{"formula": "cubic Be3Mn4Si3O12Te", "sg": "P-43n, No. 218", "xc": "r2SCAN+U", "absolute value of the spin moment μ_S at the Mn site (SOC included) [μ_B]": 4.12}
{"formula": "rhombohedral Ca2YBiO6", "sg": "R3, No. 146", "xc": "r2SCAN", "m_h (∥ ab) [mₑ]": 7.1, "m_h* along c [mₑ]": 8.0}
{"formula": "Na3NiCr3S8", "sg": "R-3m", "xc": "r2SCAN shifted to the HSE06 gap", "n(E ⊥ c) at 589 nm": 2.98, "c-axis refractive index at 589 nm": 2.52}
{"formula": "cubic CsSnBO3", "sg": "P213, No. 198", "xc": "r2SCAN", "conduction-band effective mass [mₑ]": 1.30}